Calculated properties

r²SCAN run on Ga5MgO8 (space group F-43m, #216), N-for-O substitution (NO) (next to 4 Ga), 6.25% N substitution finished: density of states within about 0.4 eV of the Fermi level = 0.050 states/eV per atom
r²SCAN run on SrBa3O4 (space group Cmmm, #65) finished: energy of formation = -2.79 eV/atom
HSE run on BaMgGe (space group P213) finished: energy of formation = -0.52 eV/atom
r2SCAN+SOC run on IrScY (space group P31m, #157), Zr-for-Y substitution (ZrY), substitution level 1/9 finished: density of states within about 0.4 eV of the Fermi level = 0.899 states/eV per atom
GGA-PBEsol run on Cr6TiP4 (space group P-6m2, #187), neutral H in an interstitial position (H_i), 33-atom supercell (remark: doubtful) finished: net spin moment of the cell = 1.708 μB
PET-MAD-S 1.6 (machine-learned potential) run on Ta10Ge7 (space group P-31m, #162), (10-10) surface, film 13.4 angstroms in thickness finished: surface energy = 2.05 J/m2
DFT-LDA run on Mo2SiGe3 (space group Cm, #8), neutral Ge vacancy (VGe) (next to 5 Ge and 5 Mo), 36-atom supercell finished: density of states within about 0.4 eV of the Fermi level = 0.381 states/eV per atom
HISS run on Nb2Ti3C4 (space group C2/m, #12), Si-for-C substitution (SiC) (next to 1 Nb and 5 Ti), substitution level 1/12 finished: density of states within about 0.4 eV of the Fermi level = 0.277 states/eV per atom